MgAl4 (001) (space group C2/m), slab thickness = 18.7 Å by MEAM (force field) -> surface energy σ 0.80 J/m^2